formula & functional & remark & result \\
\hline
gas-phase abstraction MoH2Cp2 + H → MoHCp2 + H2 & PBE0-D3(BJ)//ωB97X-D3(BJ) & the same calculation in ωB97M-V missed its lab check on transition metals' reaction enthalpies & Δ_rH(298 K) -143.9 kJ/mol \\
exchange reaction ReCl5(g) + Si2H6(g) → ReHCl4(g) + SiH3SiH2Cl(g) & ωB97M-V//ωB97X-D3(BJ) & not checked against measurements; strong spin-orbit coupling is left out & Δ_rH(298 K) -31.2 kJ/mol; reaction free energy ΔG at 100 °C and 1 bar -43.7 kJ/mol; reaction free energy ΔG at 200 °C and 1 bar -46.7 kJ/mol; reaction free energy ΔG at 300 °C and 1 bar -49.7 kJ/mol; reaction free energy ΔG at 400 °C and 1 bar -52.5 kJ/mol \\
gas-phase reaction WMe6 + NH3 → WMe5(NH2) + CH4 & ωB97M-V//PBE0-D3(BJ) & not checked against measurements & ΔH_rxn at 298 K -90.9 kJ/mol; reaction free energy at 298 K and 1 bar -92 kJ/mol; reaction free energy at 500 K and 1 bar -92 kJ/mol; reaction free energy at 700 K and 1 bar -92 kJ/mol \\
gas-phase reaction RuCp2 → RuCp + Cp & CCSD(T)//PBE0-D3(BJ) & not checked against measurements & Δ_rH(298 K) 610.1 kJ/mol \\
exchange reaction WOCl4(g) + SiH2Cl2(g) → WH(O)Cl3(g) + SiHCl3(g) & r2SCAN-D4//ωB97X-D3(BJ) & not checked against measurements & Δ_rH(298 K) -9.1 kJ/mol \\
reaction of Ga(CH3)3 with CH3OH to form Ga(CH3O)(CH3)2 and CH4 in the gas phase & PBE0-D3(BJ)//ωB97X-D3(BJ) & - & Δ_rH(298 K) -84.5 kJ/mol \\
gas-phase reaction RhHBr2 → RhBr + HBr & ωB97M-V//PBE0-D3(BJ) & not checked against measurements; unsure, as CCSD(T) disagrees; a ground state's spin is unsure; spin-orbit coupling is treated only roughly & ΔH_rxn at 298 K 102.4 kJ/mol; reaction free energy at 298 K and 1 bar 64 kJ/mol; reaction free energy at 500 K and 1 bar 37 kJ/mol; reaction free energy at 700 K and 1 bar 10 kJ/mol \\
gas-phase reaction SiH3OCH(CH3)2 → SiH2OCH(CH3)2 + H & r2SCAN+rVV10//PBE0-D3(BJ) & not checked against measurements & Δ_rH(298 K) 365.3 kJ/mol \\
gas-phase reaction Cu(OEt) → Cu(OH) + C2H4 & ωB97M-V//PBE0-D3(BJ) & not checked against measurements & ΔH_rxn at 298 K 49.2 kJ/mol; reaction free energy at 298 K and 1 bar 6 kJ/mol; reaction free energy at 500 K and 1 bar -24 kJ/mol; reaction free energy at 700 K and 1 bar -54 kJ/mol \\
gas-phase reaction HfMe4 + H2O → HfMe3(OH) + CH4 & ωB97M-V//PBE0-D3(BJ) & not checked against measurements & ΔH_rxn at 298 K -190.1 kJ/mol; reaction free energy at 298 K and 1 bar -192 kJ/mol; reaction free energy at 500 K and 1 bar -193 kJ/mol; reaction free energy at 700 K and 1 bar -194 kJ/mol \\
gas-phase reaction SiCl3F → SiCl2F + Cl & ωB97M-V//PBE0-D3(BJ) & - & Δ_rH(298 K) 475.1 kJ/mol \\
the gas-phase reaction TaCl4(NHiPr) → TaHCl4 + HN=CMe2 & ωB97M-V//PBE0-D3(BJ) & not checked against measurements & ΔH_rxn at 298 K 191.5 kJ/mol; reaction free energy at 298 K and 1 bar 139 kJ/mol; reaction free energy at 500 K and 1 bar 102 kJ/mol; reaction free energy at 700 K and 1 bar 65 kJ/mol \\
the gas-phase reaction PtF4 → PtF3 + F & ωB97M(2)//PBE0-D3(BJ) & not checked against measurements; spin-orbit coupling is treated only roughly & Δ_rH(298 K) 277.5 kJ/mol \\
gas-phase conversion of TaF5 to Ta(SiCl3)F4 via silylation by Si2Cl6 with release of SiCl3F & CCSD(T)//ωB97X-D3(BJ) & not checked against measurements & Δ_rH(298 K) 33.7 kJ/mol \\
the gas-phase reaction N(CH3)3 → CH3N(CH2)CH3 + H & r2SCAN-D4//PBE0-D3(BJ) & not checked against measurements & Δ_rH(298 K) 365.8 kJ/mol \\
gas-phase reaction ZnEt2 + H2O → ZnEt(OH) + C2H6 & PBE0-D3(BJ) & not checked against measurements & ΔH_rxn at 298 K -72.8 kJ/mol; reaction entropy at 298 K and 1 bar 7 J/(mol K) \\